Formula  Space group  Case  Theory  Remark  Result
hexagonal Na3Sb  -  -2% (0001) biaxial strain  DFT (PBEsol)  -  conduction-band effective mass 0.07 mₑ
TaWMoC2  R3m  -  DFT (r2SCAN)  -  D(E) averaged from about 0.2 eV below to about 0.2 eV above E_F 0.501 states/eV per atom; intraband plasma frequency ω_p (isotropic average) 4.222 eV; bare in-plane plasma frequency ω_p,ab 4.431 eV; ω_p ∥ c 3.769 eV; direction-averaged ρλ 11.90 10⁻¹⁶ Ω m²; basal-plane resistivity scaling figure of merit (ρ_0λ) 10.95 10⁻¹⁶ Ω m²
NaIn  Fd-3m  -  MACE-MPA-0 (machine-learned potential)  -  wavenumber of the lowest-lying optical phonon at the Brillouin zone centre (negative if imaginary) 91.27 1/cm
ZrMoN2  P-6m2  -  MACE-MPA-0 (machine-learned potential)  doubtful: it relaxed to a cell whose proportions differ from the given one's by over 8%  wavenumber of the lowest-lying optical phonon at the Brillouin zone centre (negative if imaginary) -87.70 1/cm
VWC  Pmn2_1  -  LDA (VWN)  -  D(E) averaged from about 0.2 eV below to about 0.2 eV above E_F 0.513 states/eV per atom
Ca2ZnN2  I4/mmm  +1.6% (001) biaxial strain  DFT (LDA)  -  hole conductivity effective mass (directional harmonic mean) 0.767 mₑ
PdRuGe  F-43m  -  PET-OMat-S (machine-learned potential)  without LO-TO splitting  highest phonon wavenumber at q = 0 (without LO–TO splitting) 243 1/cm
ordered Hf0.5Zr0.5N  R3m  -  DFT (PBEsol)  -  elastic modulus C13 135.4 GPa; elastic modulus C33 323.4 GPa; elastic modulus C44 77.50 GPa; intraband plasma frequency ω_p (isotropic average) 5.183 eV; bare in-plane plasma frequency ω_p,ab 5.189 eV; ω_p ∥ c 5.172 eV